First-principles data

Task: estimate the PET-OMat-S (machine-learned potential) result for Ag2SiTe3 [Cmc2_1, #36] (remark: without LO-TO splitting).
Answer: top zone-centre optical mode 348 cm⁻¹

Q: What does MACE-MPA-0 (machine-learned potential) give for La4Zn2O [I4/mmm] (remark: without LO-TO splitting)?
A: The top zone-centre optical mode is 268 cm⁻¹.